First-principles data

formula & case & method & remark & (+1/0) charge transition level above the a-InGaZnO$_4$ VBM [eV] \\
\hline
oxygen vacancy with 2 neighboring O replaced by 2 N near the interface between amorphous SiO$_2$ and amorphous InGaZnO$_4$ (model 2) & at a depth of 2.3 Å in amorphous InGaZnO$_4$ from interface 1 & HISS & one site in one model; a metastable level in HSE06; the defect moves or rebonds away from this site; includes a wider rearrangement of the stack; the same calculation in HSE06 missed its lab check & 1.77 \\